Simulation summary

[PBE+U] Al2 Ca1 Mn2 O7 [C2/c, monoclinic]: largest local magnetic moment (spin contribution) = 3.870 μB
[HSEsol] Cr1 Nb1 O4 [Pmn2₁, orthorhombic]: largest local magnetic moment (spin contribution) = 2.347 μB
[PBE+U] Cs2 Mn1 O3 [Cmce, orthorhombic]: largest local magnetic moment (spin contribution) = 3.140 μB
[GGA-PBE] Ni1 P1 V1 [Pnma, orthorhombic]: largest local magnetic moment (spin contribution) = 0.000 μB